Computed values

crystal; system; functional; remark; E_ads of the molecule (negative = bound) [eV]
amorphous SiO2 surface bearing 4.1 OH groups per nm²; "MoO2Cl2 adsorbed on a full inhibitor layer of phenylphosphonic acid (bound by PhPO3H2 + OH* → PC6H6O3* + H2O; 3.4 per nm²), 1.45 nm² cell"; optB88-vdW//r²SCAN+rVV10; "not checked against measurements; one patch of a glass that a learned potential made; the slab has a lower form"; -1.16
wurtzite CoO(0001) with 5.7 bridging OH per nm² (a model of native cobalt oxide); "tricarbonyl(trimethylenemethane)ruthenium adsorbed on a full inhibitor layer of 3-hexyne (bound by hexyne + H* → C6H11*; 2.8 per nm²), less one molecule per cell,, 1.40 nm² cell"; rev-vdW-DF2//r²SCAN+rVV10; "not checked against measurements; this method nearly closes the oxide's gap"; -0.47
W (110), bare; "tetrakis(dimethylamido)hafnium adsorbed on a full inhibitor layer of diethyl disulfide (bound by Et2S2 → 2 C2H5S*; 2.7 per nm²), 1.48 nm² cell"; rev-vdW-DF2//r²SCAN+rVV10; not checked against measurements; -0.62
Co (0001), bare; "HfCl4 adsorbed on a full inhibitor layer of butylphosphonic acid (bound by BuPO3H2 → PC4H10O3* + ½ H2; 5.4 per nm²), 1.47 nm² cell"; optB88-vdW//r²SCAN+rVV10; not checked against measurements; -0.46
amorphous HfO2 surface bearing 6.7 OH groups per nm²; "(cyclopentadienyl)tris(dimethylamido)hafnium adsorbed on a full inhibitor layer of octylphosphonic acid (bound by OctPO3H2 + OH* → PC8H17O3* + H* + H2O; 5.0 per nm²), less one molecule per cell,, 1.19 nm² cell"; r²SCAN+rVV10; "not checked against measurements; one patch of a glass that a learned potential made; the reference layer relaxed to a lower form"; -0.77
Cu (110), bare; bis(ethylcyclopentadienyl)ruthenium adsorbed, 1.08 nm² cell; r²SCAN+rVV10; crowded by its periodic images; -1.32
CoSi2(111) (bare, Si-Co-Si termination); "HfCl4 adsorbed on a full inhibitor layer of butanethiol (bound by BuSH → C4H9S* + H*; 3.6 per nm²), 1.10 nm² cell"; r²SCAN+rVV10; not checked against measurements; -0.45
amorphous Al2O3 surface bearing 7.2 OH groups per nm²; "MoCl5 adsorbed on a full inhibitor layer of isopropanol (bound by iPrOH + OH* → C3H7O* + H2O; 3.6 per nm²), 1.11 nm² cell"; optB88-vdW//r²SCAN+rVV10; "not checked against measurements; one patch of a glass that a learned potential made; the slab has a lower form"; -0.56
bare cubic TaN(100), distorted; "tetrakis(dimethylamido)hafnium adsorbed on a full inhibitor layer of ethanol (bound by EtOH → C2H5O* + ½ H2; 7.8 per nm²), 1.54 nm² cell"; r²SCAN+rVV10; "not checked against measurements; its electronic state is in doubt; the ideal slab's distortion is peculiar to this cell"; -0.58
amorphous MoO3 with 4.1 OH per nm² (a model of molybdenum's native oxide); "bis(ethylcyclopentadienyl)ruthenium adsorbed on a full inhibitor layer of butanethiol (bound by BuSH + OH* → C4H9S* + H2O; 4.1 per nm²), 1.46 nm² cell"; HSE06-D3(BJ)//r²SCAN+rVV10; "not checked against measurements; one patch of a glass that a learned potential made"; -0.94
hexagonal La2O3(0001) surface with a hydroxyl density of 10.0 OH/nm²; MoOCl4 adsorbed, 1.20 nm² cell; r²SCAN+rVV10; "not checked against measurements; includes a surface proton's move; the adsorbed molecule has a nearly broken bond; the slab has a lower form; the surface has many forms, and lower ones may exist"; -3.40
bare TiN(100) surface; "tricarbonyl(1,3-cyclohexadiene)ruthenium adsorbed on a full inhibitor layer of trimethoxy(propyl)silane (bound by Si(nPr)(OMe)3 → SiC5H13O2* + CH3O*; 1.7 per nm²), less one molecule per cell,, 1.78 nm² cell"; optB88-vdW//r²SCAN+rVV10; not checked against measurements; -1.04
Mo(110) with a (2×1) overlayer of 0.5 ML O in threefold hollow sites; tetrakis(ethylmethylamido)hafnium adsorbed, 1.12 nm² cell; rev-vdW-DF2//r²SCAN+rVV10; "not checked against measurements; crowded by its periodic images"; -2.33
hydroxylated monoclinic ZrO2(-111), with 4.5 bridging OH per nm²; "tetrakis(dimethylamido)zirconium adsorbed on a full inhibitor layer of butanethiol (bound by BuSH + OH* → C4H9S* + H2O; 3.0 per nm²), less one molecule per cell,, 1.33 nm² cell"; optB88-vdW//r²SCAN+rVV10; "not checked against measurements; it binds more strongly between the inhibitors"; -1.62
Ru (0001), bare; "bis(ethylcyclopentadienyl)ruthenium adsorbed on a full inhibitor layer of (3-aminopropyl)triethoxysilane (bound by APTES → SiC9H22NO3* + ½ H2; 1.3 per nm²), less one molecule per cell,, 1.57 nm² cell"; r²SCAN+rVV10; not checked against measurements; -1.82
amorphous Ta2O5 surface bearing 4.7 OH groups per nm²; "H2 adsorbed on a full inhibitor layer of ethanol (bound by EtOH + OH* → C2H5O* + H2O; 4.7 per nm²), 1.27 nm² cell"; ωB97M-V//r²SCAN+rVV10; "r2SCAN+rVV10 missed its lab check on layers' densities and losses; one patch of a glass that a learned potential made; the slab has a lower form"; -0.11
amorphous Si3N4 with surface densities of 4.3 NH2 and 4.3 NH per nm²; "tricarbonyl(trimethylenemethane)ruthenium adsorbed on a full inhibitor layer of pinacolborane (bound by HBpin + H* → BC6H12O2* + H2; 1.7 per nm²), 1.16 nm² cell"; rev-vdW-DF2//r²SCAN+rVV10; "not checked against measurements; one patch of a glass that a learned potential made; the slab has a lower form"; -0.47
Si(100)-(2×1):Cl with one Cl per dimer atom; tetrakis(ethylmethylamido)hafnium adsorbed, 1.18 nm² cell; optB88-vdW//r²SCAN+rVV10; "not checked against measurements; an electron probably moves on adsorption; crowded by its periodic images"; -1.04